DFT results

Task: estimate the r2SCAN+rVV10 result for NaBa2O [Cmme].
Answer: formation energy from the elements -1.4 eV/atom

Task: estimate the r2SCAN meta-GGA result for Zr4CoN2 [Cmcm].
Answer: formation energy from the elements -1.2 eV/atom

Q: What does r2SCAN0 give for SrZr(BO3)2 [R-3]?
A: The formation energy from the elements is -3.2 eV/atom.

Task: estimate the vdW-DF-cx result for Ba2CuZn [P63/mmc].
Answer: formation energy from the elements -0.1 eV/atom

Task: estimate the r2SCAN meta-GGA result for Pr2W3O12 [C2/c].
Answer: formation energy from the elements -2.8 eV/atom

Task: estimate the r2SCAN meta-GGA result for Ti3CrCo2 [P-3m1].
Answer: formation energy from the elements -0.2 eV/atom

Task: estimate the DFT-LDA result for Ca2Pd2Al [C2/c].
Answer: formation energy from the elements -0.8 eV/atom

Task: estimate the r2SCAN meta-GGA result for V3SiN [Cmcm].
Answer: formation energy from the elements -0.9 eV/atom

Task: estimate the r2SCAN meta-GGA result for Ba2Cu2HfSe5 [C2/m].
Answer: formation energy from the elements -1.5 eV/atom

Q: What does r2SCAN+rVV10 give for MgHgSn2P4 [I-4]?
A: The formation energy from the elements is -0.2 eV/atom.

Q: What does r2SCAN+rVV10 give for Ba3ZnON2 [P4/mmm]?
A: The formation energy from the elements is -1.3 eV/atom.

Q: What does r2SCAN+rVV10 give for ZnTeF6 [R-3]?
A: The formation energy from the elements is -2.3 eV/atom.